First-principles data

formula  functional  remark  valence-band offset ΔE$_{v}$ [eV]
MgZnCd2Se4 on GaInAs2 at +1.1% strain, cation first  VASP (PBE)  positive if it keeps its carrier in the second material  1.29